Calculated properties

orthorhombic FeCo$_6$Al$_5$ intermetallic (Cmmm, No. 65), neutral Fe-site vacancy (VFe), Fe-rich chemical potentials | r2SCAN (remark: ends as Co on Fe's site beside a vacancy of Co) | formation energy 1.92 eV
tetragonal zinc orthostannate (P4$_1$22, No. 91), neutral O-site vacancy (VO), 8d site (0.01, 0.26, 0.76), O-rich conditions | r2SCAN | formation energy 4.21 eV
tetragonal ScAu$_2$ intermetallic (I4/mmm, No. 139), neutral Au-site vacancy (VAu), Au-rich chemical potentials | r2SCAN | formation energy 1.67 eV
rhombohedral Sc$_4$Pt$_3$Cu intermetallic (R$\bar{3}$m, No. 166), neutral Cu-site vacancy (VCu), Cu-rich chemical potentials | r2SCAN | formation energy 0.34 eV
HfMn6Sn6 (P6/mmm), neutral Hf vacancy, Hf-rich | r2SCAN | formation energy 1.68 eV
Ba2Sr13 (P-1), neutral Sr vacancy, site 1a at 0 0 0, Sr-rich | r2SCAN | formation energy 0.86 eV
CuAu-ordered InGaP2 (P-4m2), neutral P vacancy, P-rich | r2SCAN | formation energy 3.14 eV
alpha-Cr$_2$O$_4$Sr, neutral Cr-site vacancy (VCr), lattice site 4e, (x, y, z) = (0.25, 0.01, 0.5), at the Cr-rich chemical potential | r2SCAN+U | formation energy 5.99 eV
orthorhombic magnesium fluoride (Pbcn, No. 60), neutral F-site vacancy (VF), F-rich chemical potentials | r2SCAN | formation energy 7.29 eV
Y$_3$Ga$_5$O$_{12}$ garnet, neutral O-site vacancy (VO), O-rich chemical potentials | r2SCAN | formation energy 5.02 eV
orthorhombic dimolybdenum nitride (Pmmn, No. 59), neutral Mo-site vacancy (VMo), Wyckoff 2a, (x, y, z) = (0.25, 0.25, 0.66), Mo-rich chemical potentials | r2SCAN | formation energy 1.38 eV
orthorhombic calcium fluoride, neutral F-site vacancy (VF), Wyckoff position 4c at (0.48, 0.25, 0.84), F-rich limit | r2SCAN | formation energy 7.00 eV